ethylenediamine-assisted reaction SiF<sub>3</sub>-OSiH<sub>3</sub> + H2O (aq, Si-O cleavage, SiO<sub>2</sub> cluster model), 1 M etchant, 3 more waters treated explicitly, associative channel | r²SCAN-D4/SMD//B3LYP-D4 (remark: this method missed its lab check; another path, with a much lower barrier, may be taken instead) | Δ‡G at 25 °C (greatest increase from the reactants or any preceding local minimum): 43.6 kJ mol⁻¹ | log10 of the pseudo-first-order Eyring rate constant per bond in s⁻¹ at 25 °C and 1 mol/L etchant: 5.2
Zn-Nb codoped zincblende GaN with 8.33% and 4.17% of the cations replaced, respectively, fully relaxed Ga<sub>42</sub>Zn<sub>4</sub>Nb<sub>2</sub>N<sub>48</sub> supercell, one special quasi-random structure | r²SCAN (remark: not checked against measurements) | energy relative to the wurtzite phase: 48.9 meV per formula unit
3C-carborundum (No. 216), selenium dopant on a carbon site, q = +1, 1 unpaired spin, defect density 1e20 cm⁻³, without phonon-carrier scattering | PBEsol (partly with r²SCAN force constants) + T-matrix and Boltzmann transport (remark: the same calculation in r2SCAN missed its lab check on dopants that give free carriers; the defect's scattering is probably a little low; leaves out scattering by the defect's spin or reorientation) | average defect scattering rate of 2 THz phonons from the force-constant difference alone: 0.056 ns⁻¹ | average defect scattering rate of 3 THz phonons from the force-constant difference alone: 0.35 ns⁻¹ | average defect scattering rate of 4 THz phonons from the force-constant difference alone: 1.5 ns⁻¹ | average defect scattering rate of 6 THz phonons from the force-constant difference alone: 21 ns⁻¹ | average defect scattering rate of 8 THz phonons from the force-constant difference alone: 120 ns⁻¹ | average defect scattering rate of 12 THz phonons from the force-constant difference alone: 59 ns⁻¹
clean Si(001)-(2×1) with a single substitutional P in the top layer, at the nearest equivalent site not directly bonded to the reaction site, reaction PH3(g) → PH2* + H* (dissociative adsorption) at the two atoms of one dimer (bare Si and bare Si), surface cell area 2.36 nm² | RPBE//r²SCAN+rVV10 (remark: r2SCAN+rVV10 missed its lab check on barriers; the adsorbed state is at another site) | energy barrier measured from the adsorbed state: 0.69 eV
the reaction WO2F* → WO2* + F* on Si-terminated tetragonal WSi2(112) | harmonic transition-state theory on rev-vdW-DF2 (remark: this method missed its lab check on barriers; the surface itself rearranges) | log10 k<sub>b</sub> (s⁻¹ per site, unit coverages) at 300 °C: 3.3
3R-moly disulfide, magnesium dopant on a molybdenum site | HSE | most positive thermodynamically stable charge state: 0.00 e
polar o-phase (Pca21) HfO<sub>2</sub> (010) film with 7 layers of metal ions and vacuum on both sides, polar axis ∥ c, adsorbate-free | r²SCAN+rVV10 (remark: not checked against measurements) | surface stress f along the 5.04 Å cell axis (f > 0 for tension): 1.06 N/m | surface stress f<sub>⊥</sub> (perpendicular to the 5.04 Å cell edge, positive for tension): 1.98 N/m | magnitude of the shear component of the surface stress along the 5.04 Å axis: 2.40 N/m
m-Hf<sub>0.5</sub>Zr<sub>0.5</sub>O<sub>2</sub> (-111) slab in vacuum (P21/c, 5 cation layers), strained -1.5% along both in-plane axes, Hf and Zr on alternating atomic planes, nothing adsorbed | r²SCAN+rVV10 (remark: this method missed its lab check) | interlayer relaxation between cation layers 1 and 2 relative to the bulk (numbered from the surface with the higher vacuum level): 0.3 % | interlayer relaxation between cation layers 2 and 3 relative to the bulk (numbered from the surface with the higher vacuum level): 0.1 % | interlayer relaxation between cation layers 3 and 4 relative to the bulk (numbered from the surface with the higher vacuum level): 0.2 % | interlayer relaxation between cation layers 4 and 5 relative to the bulk (numbered from the surface with the higher vacuum level): 0.6 %
h-boron nitride, nitrogen-on-boron antisite, at the measured lattice, charge 0, atom: N with 3 B at 1.44 Å, 3.0 Å from the defect | r²SCAN | QTAIM atomic charge of N in the ground state: -2.21 e | defect-induced change in the Bader charge on nitrogen: 0.01 e
low-density non-crystalline InGaZnO<sub>4</sub> (mass density 5.24 g/cm³), O atom (bonded to 3 In and 1 Zn; 3.96 Å from the defect) at interstitial H (charge +1; as a hydroxyl; nearest metals In at 2.6 Å, Zn at 2.6 Å, Ga at 2.7 Å, In at 2.8 Å and Zn at 2.8 Å) | LAK on r²SCAN geometries (remark: such values missed their lab check; a learned potential made the glass) | NQCC C_Q for ¹⁷O: 2.05 MHz
the gas-phase dissociative ionization e⁻ + GaMe(SiMe3) → Ga(SiMe3) + CH3⁺ + 2 e⁻ | ωB97M-V//ωB97X-D3(BJ) (remark: not checked against measurements) | minimum energy thermochemically required for the reaction at 0 K: 11.53 eV
the gas-phase dissociative electron attachment e⁻ + SnCl(NH2)3 → SnCl(NH2)2⁻ + NH2 | PBE0-D3(BJ)//ωB97X-D3(BJ) (remark: not checked against measurements) | minimum energy thermochemically required for the reaction at 0 K: 0.31 eV